Computed values

1. cubic SrTiO3 (Pm-3m) with W on 6.25% of the Ti sites (1.0×10²¹ cm⁻³), periodic array of neutral dopants, at the undoped r2SCAN lattice: r2SCAN (remark: the same calculation in HSE06 missed its lab check) relative shift in the optical (conductivity) effective mass caused by the spin–orbit interaction (undoped host, rigid-band model, matched electron concentration) 0.0 %
2. cubic SrTiO$_{3}$ (Pm-3m) doped with Ta on 3.7% of the Ti sites (6.2×10²⁰ cm⁻³), periodic dopants in the neutral charge state, lattice vectors of the r2SCAN-relaxed undoped host: r2SCAN (remark: the same calculation in HSE06 missed its lab check; forms that distort the whole host were lower) relative shift in the optical (conductivity) effective mass caused by the spin–orbit interaction (undoped host, rigid-band model, matched electron concentration) 2 %
3. Nb-doped In$_{2}$O$_{3}$ (Ia-3, 4.8×10²⁰ cm⁻³, 1.56% of In sites substituted), dopants neutral and periodically repeated, 6-fold coordinated by O, cell held at the undoped r2SCAN lattice, Wyckoff site symmetry 2: r2SCAN (remark: the same calculation in HSE06 missed its lab check) relative shift in the optical (conductivity) effective mass caused by the spin–orbit interaction (undoped host, rigid-band model, matched electron concentration) 0.0 %
4. Te-doped AlP (F-43m, 6.25% of P sites substituted, 1.5×10²¹ cm⁻³), periodic dopants in the neutral charge state, lattice vectors of the r2SCAN-relaxed undoped host: r2SCAN (remark: the same calculation in HSE06 missed its lab check) relative shift in the optical (conductivity) effective mass caused by the spin–orbit interaction (undoped host, rigid-band model, matched electron concentration) 0.0 %
5. Mg-doped AlAs (F-43m, 6.25% of Al sites substituted, 1.4×10²¹ cm⁻³), periodic dopants in the neutral charge state, lattice vectors of the r2SCAN-relaxed undoped host: r2SCAN (remark: the same calculation in HSE06 missed its lab check) relative change in the optical effective mass due to spin-orbit coupling for the undoped host at the same hole density in the rigid-band approximation 22 %
6. Se-substituted BP (F-43m, 1.56% Se occupancy on the P site, 6.7×10²⁰ cm⁻³), periodic dopants in the neutral charge state, lattice vectors of the r2SCAN-relaxed undoped host: r2SCAN (remark: the same calculation in HSE06 missed its lab check) relative shift in the optical (conductivity) effective mass caused by the spin–orbit interaction (undoped host, rigid-band model, matched electron concentration) 0.0 %
7. 2H-MoSe$_{2}$ (P63/mmc) with a substitutional Ti_Mo density of 6.7×10²⁰ cm⁻³ (4.17% of the Mo sublattice), neutral impurities arranged periodically in the bulk layered host, at the pure host's r2SCAN+rVV10 lattice constants: r²SCAN on r²SCAN+rVV10 geometries (remark: the same calculation in HSE06 missed its lab check) relative change in the optical effective mass due to spin-orbit coupling for the undoped host at the same hole density in the rigid-band approximation 1 %
8. α-Ga$_{2}$O$_{3}$ (R-3c) containing 1.3×10²¹ cm⁻³ substitutional Si on Ga sites (3.12% site fraction), periodic dopants in the neutral charge state, lattice vectors of the r2SCAN-relaxed undoped host: r2SCAN (remark: the same calculation in HSE06 missed its lab check) relative shift in the optical (conductivity) effective mass caused by the spin–orbit interaction (undoped host, rigid-band model, matched electron concentration) 0.0 %